First-principles data

formula, system, theory, remark, result
(101)-oriented α-cristobalite SiO2 with surface concentrations of 2.4 × 10¹⁴ OSi(CH3)3/cm² and 2.4 × 10¹⁴ OH/cm², "C atom (in C2HF3O2; bonded to 3 F and C) of reacted CF3COOH (turned into C3H4F3O2 (with CH3 from the slab, on Si)), adsorbed at a surface density of 0.61 × 10¹⁴ per cm²", PBEsol ΔSCF on r2SCAN+rVV10 geometries, "its lab check passed, but had no case like this; one of several forms of this termination; other products may be lower", "core-level C 1s binding energy (from the vacuum level of the adsorbate-free surface, calibrated to one measured line) 296.89 eV"
bare Ru(0001), "C atom (in C14H17Ru; bonded to H, 2 C and Ru, and to Ru of the surface; one of 2 alike) of the adsorbed product of the step Ru(EtCp)2 → C14H17Ru* + H* (Ru(EtCp)2 dissociates at a C-H bond of an ethyl's CH3), coverage 0.99 per nm²", PBEsol ΔSCF on r2SCAN+rVV10 geometries, "its lab check passed, but had no case like this; the product may have lower forms", "core-level C 1s binding energy (from the Fermi level, calibrated to one measured line) 285.14 eV"